{"compound": "K3Te8Y4", "space_group": "#12", "method": "r2SCAN+rVV10", "formation energy [eV/atom]": -1.56}
{"compound": "CPt2Ti2", "space_group": "#164", "method": "r2SCAN", "formation energy [eV/atom]": -0.83}
{"compound": "Lu6Te15Y4", "space_group": "#12", "method": "r2SCAN+D4", "formation energy [eV/atom]": -1.58}
{"compound": "LiGdHg22Cd8S32", "space_group": "P-42m", "method": "r2SCAN+rVV10", "formation energy [eV/atom]": -0.44}